compound  space group  theory  formation energy [eV per atom]
GaMnSi  P4mm  r2SCAN meta-GGA  -0.15
MoLa3O6  C2/m  r2SCAN meta-GGA  -3.23